DFT results

HSE06 gives MnInTeO6 (Pc, #7) a size of the largest magnetic moment inside any manganese atomic sphere of 3.36 Bohr magnetons.